{"formula": "the reaction AlH(CH3)2* → AlH(CH3)* + CH3* on Al/Ni-terminated NiAl(110) precovered with 1.2 iPr-dad per nm²", "case": "1.64 nm² cell, iPr-dad: 1,4-diisopropyl-1,4-diazabutadiene", "xc": "rev-vdW-DF2", "remark": "this method puts whole depositions too far uphill", "reaction energy relative to isolated adsorbed species, without coadsorbate interactions [eV]": 0.36}
{"formula": "theta-Al2O3", "case": "N–Si defect pair (N_O–Si_Al), in its lowest form at each charge", "xc": "DD-r2SCAN", "remark": "the supercell may bias an open shell's anisotropy; not checked against measurements", "lowest principal elastic dipole moment at charge +1 and E_F = E_v (positive sign: defect expands the lattice) [eV]": -4.3, "middle of the three eigenvalues of the elastic dipole P, charge state q = +1, Fermi level pinned at the VBM, P > 0 for expansion [eV]": 2.3, "largest principal value of the elastic dipole tensor in charge state +1 with the Fermi level at the VBM (positive for lattice expansion) [eV]": 2.7}
{"formula": "anatase TiO2", "sg": "I41/amd, #141", "case": "Mg–H defect pair (Mg_Ti–H_i), charge 0, spin 1/2, about Cs symmetry, nucleus: O with 3 Ti at 1.91 to 2.00 Å, 2.7 Å from the atom with the most spin, mean of 2 alike", "xc": "r2SCAN on HSE06 geometries", "remark": "this charge is never the stable one", "e²qQ/h for ¹⁷O [MHz]": -1.01, "Voronoi atomic spin population ρ [electrons]": 0.047}
{"formula": "cubic BN (F-43m) with Sn on 1.56% of the B sites (1.3×10²¹ cm⁻³)", "case": "periodic array of neutral dopants, at the undoped r2SCAN lattice", "xc": "DFT-r2SCAN", "remark": "the same calculation in HSE06 missed its lab check", "Δm*_opt/m*_opt due to SOC (rigid-band undoped host, same electron count) [%]": 0.0}
{"formula": "c-In2O3", "case": "Mg–Mo defect pair (Mg_In–Mo_In), charge +1, spin 1/2, on the In site with 6 O at a mean 2.18 Å and the In site with 6 O at a mean 2.19 Å, about C1 symmetry, nucleus: In with 6 O at 2.12 to 2.29 Å, 3.34 Å from the atom with the most spin", "xc": "r2SCAN on HSE06 geometries", "Voronoi atomic spin population ρ [electrons]": 0.014}
{"formula": "ZrSiO4", "sg": "I41/amd", "case": "F on O's site next to N on O's site, charge +1, spin 1/2, about Cs symmetry, nucleus: F with 1 Si at 1.66 Å and 2 Zr at 2.34 to 2.61 Å, part of the defect, 2.61 Å from the atom with the most spin", "xc": "DD-PBE0 on HSE06 geometries", "isotropic ¹⁹F hyperfine coupling constant [MHz]": -12.3, "anisotropic ¹⁹F hyperfine constant b (A∥ = a + 2b) [MHz]": 2.27, "Voronoi atomic spin population ρ [electrons]": -0.001}
{"formula": "monoclinic HfO2", "sg": "P21/c, #14", "case": "S–vacancy defect pair (S_O–V_Hf), charge -1, spin 1/2, on the O site with 3 Hf at a mean 2.08 Å, about C1 symmetry, nucleus: S with 1 O at 1.61 Å and 2 Hf at 2.77 to 3.30 Å, part of the defect and with the most spin", "xc": "r2SCAN on HSE06 geometries", "remark": "this charge is never the stable one", "e²Qq/h of ³³S [MHz]": 45.3, "Voronoi atomic spin population ρ [electrons]": 0.602}
{"formula": "the reaction Al(N(CH3)2)(hfac)* → Al(N(CH3)2)* + hfac* on Al/Cu-terminated η2-CuAl(001) (axes b < c < a)", "case": "hfac: hexafluoroacetylacetonate", "xc": "harmonic transition-state theory on rev-vdW-DF2", "remark": "this method missed its lab check on barriers; the barrier may be too low, as DFT didn't follow the whole path", "log10(k_f/s⁻¹) at 200 °C": -2.0, "log10(k_f/s⁻¹) at 300 °C": 0.8, "log10(k_f/s⁻¹) at 400 °C": 2.7, "log₁₀(k_−1/s⁻¹), reverse step, per site with θ = 1 for each reacting adsorbate, T = 300 °C": 7.0}